amorphous SiO2 covered with Si-CH3 at 4.1 per 100 Å², one impact of a neutral 35 eV Ar atom, incident along the normal, on a line that passes 0.98 Å from H 1.2 Å above the top and 1.54 Å from H 1.4 Å above the top, slab at 0 K, depths below the host's highest atom, negative above it / r2SCAN molecular dynamics (remark: one trajectory, not a mean; a learned potential made the glass) / depth of the projectile (at 1 fs) -3.99 Å / depth of the projectile (at 6 fs) -3.35 Å / depth of the projectile (at 11 fs) -2.70 Å / depth of the projectile (at 16.1 fs) -2.07 Å / depth of the projectile (at 22.5 fs) -1.36 Å / depth of the projectile (at 29 fs) -0.73 Å
rearranged form of bare β-Si3N4(0001), one impact of a neutral 25 eV O atom, incident along the normal, aimed at a point 0.1 Å from the highest Si atom, on a line that passes 0.10 Å from Si 0.6 Å below the top and 1.66 Å from N at the top, slab at 0 K, depths below the host's highest atom, negative above it / r2SCAN molecular dynamics (remark: one trajectory, not a mean) / depth of the projectile (at 28.7 fs) -1.06 Å / depth of the projectile (at 39.3 fs) -1.61 Å / depth of the projectile (at 49.4 fs) -2.11 Å
Si(111), with one H on each top Si atom, after 7.8 exchanges per nm² of H for Cl, one impact of a neutral 50 eV Ar atom, incident along the normal, on a line that passes 1.72 Å from Cl 2.1 Å above the top and 1.72 Å from Si at the top, slab at 0 K, depths below the host's highest atom, negative above it / r2SCAN molecular dynamics (remark: the slab is thin for this impact; one trajectory, not a mean) / depth of the projectile (at 27.2 fs) -1.46 Å / depth of the projectile (at 31.9 fs) -0.83 Å / depth of the projectile (at 61.5 fs) 2.70 Å / depth of the projectile (at 161.5 fs) 5.17 Å / depth of the projectile (at 368.5 fs) 3.01 Å / depth of the projectile (at 614.5 fs) 3.82 Å